DFT results

Compound & Symmetry & Theory & Remark & Specific Sharvin conductance, (001) plane [×10¹⁵ S/m²] & Specific Sharvin conductance, (100) plane [×10¹⁵ S/m²] & Specific Sharvin conductance, (010) plane [×10¹⁵ S/m²] & Specific Sharvin conductance, (110) plane [×10¹⁵ S/m²] & Specific Sharvin conductance, (101) plane [×10¹⁵ S/m²] & Specific Sharvin conductance, (011) plane [×10¹⁵ S/m²] \\
\hline
orthorhombic YCoGe$_2$ & #63 & DFT-r2SCAN & not checked against measurements & 0.700 & 0.598 & 0.306 & 0.588 & 0.659 & 0.685 \\